Computed values

| Crystal | Case | Theory | Remark | Effective coordination of Ta atoms | Average first-shell bond length of Ta [Å] | Effective coordination of Hf atoms | Average first-shell bond length of Hf [Å] | Effective coordination of Zr atoms | Average first-shell bond length of Zr [Å] |
|---|---|---|---|---|---|---|---|---|---|
| tetragonal (P42/nmc) Hf0.5Zr0.5O2 with Mg on 3.12% of the cation sites and Ta on 6.25% of the cation sites | stress-free, one quasi-random Zr15Hf14Ta2MgO64 cell | r2SCAN+rVV10 | the tetragonal cell is distorted, and is tetragonal only on average; the atoms moved further after the cell was relaxed, which leaves some stress | 5.6 | 1.990 | 6.6 | 2.130 | 6.6 | 2.145 |